Si(111) with one H on each top Si atom, etch step (*Si)SiH3 + HCl(g) → *SiH + SiH3Cl(g) (HCl breaking the last Si-Si back bond), 1.15 nm² supercell by r2SCAN+rVV10 → length of the new Si-H bond in the product 1.50 Å